* RbHS (rubidium hydrosulfide) in #87: SCAN0 calculated band gap 5.58 eV